Crystal & Space group & System & Theory & Remark & Result \\
\hline
Ca$_{2}$ZnNSb & P4/mmm & - & DFT-PBEsol & - & density of states N(E) averaged over approximately E$_{F}$ ± 0.4 eV 0.118 states/eV per atom \\
TiRhCu$_{4}$ & F$\bar{4}$3m & neutral V$_{\mathrm{Ti}}$, periodic cell with 24 atoms & DFT (LDA) & - & density of states N(E) averaged over approximately E$_{F}$ ± 0.4 eV 0.636 states/eV per atom \\
ordered In$_{0.6}$Al$_{0.4}$P & Cm & - & DFT-PBEsol & - & harmonic mean of the directional hole effective masses 0.245 m0; Voigt–Reuss–Hill shear modulus 37.04 GPa; Hill-averaged Young's modulus 95.30 GPa; Voigt-Reuss-Hill Poisson ratio ν$_{VRH}$ 0.286; empirical Vickers hardness estimate 5.593 GPa \\
YRh2Zn4 & P42/mnm & - & PET-OMat-S (machine-learned potential) & - & formation energy per atom -0.5 eV atom⁻¹ \\
MoSiGe & P3$_{2}$12 & - & vdW-DF3-opt1 & - & formation energy per atom -0.3 eV atom⁻¹ \\
ordered Cs$_{0.75}$Rb$_{0.25}$ScS$_{2}$ & R3m & - & r2SCAN+rVV10 & - & electron effective mass 0.63 m0 \\
V$_{7}$Rh & Im$\bar{3}$m & neutral vanadium-on-Rh antisite, periodic cell with 32 atoms & DFT-r2SCAN & - & mean radial displacement of the defect's first coordination shell (positive outward) -0.023 Å; max. displacement of host atoms 0.034 Å \\
MgAgCu$_{2}$ & I4/mmm & (100) slab, d$_{slab}$ = 9.6 Å & DFT-HSE06 & - & density of states N(E) averaged over approximately E$_{F}$ ± 0.2 eV 0.355 states/eV per atom \\
Ge$_{3}$AsP$_{2}$ & C2/m & - & DFT (LDA) & - & harmonic mean of the directional hole effective masses 0.292 m0 \\
Zn3SSeTe & Pm, no. 6 & neutral V_S defect (site 2 of 2), 24-atom cell & DFT-HSE06 & - & calculated largest spacing between adjacent energy levels near the Fermi level 1.408 eV; calculated energy gap between occupied and unoccupied states 1.408 eV \\
SiCl2 & Pnma & neutral Si interstitial, 24-atom cell & r2SCAN+D3(BJ) & - & max. displacement of host atoms 1.434 Å \\
ordered PbSnS$_{0.5}$Se$_{1.5}$ & P4mm & (110) slab, d$_{slab}$ = 6.0 Å & DFT (LDA) & doubtful: it includes the strain energy of another functional's geometry & surface energy γ 0.3 J/m2 \\
NbCoAl & Amm2 & - & DFT-PBEsol & - & density of states N(E) averaged over approximately E$_{F}$ ± 0.4 eV 0.951 states/eV per atom \\
Ba$_{2}$MgSn$_{6}$ & P$\bar{3}$m1 & (10$\bar{1}$0) slab, d$_{slab}$ = 12.0 Å & DFT-HSE06 & doubtful & density of states N(E) averaged over approximately E$_{F}$ ± 0.2 eV 0.309 states/eV per atom \\
Ba$_{2}$CaAu & P4/mmm & neutral V$_{\mathrm{Au}}$, periodic cell with 32 atoms & DFT-PBEsol & - & density of states N(E) averaged over approximately E$_{F}$ ± 0.4 eV 1.072 states/eV per atom \\
Pb$_{4}$SnSe$_{2}$Te$_{3}$ & I4mm & - & HSEsol & - & calculated band-gap energy 0.4 eV \\